Task: estimate the r²SCAN+rVV10 result for MgInSiSe3 (P-31m).
Answer: volume 25.8 Å³ per atom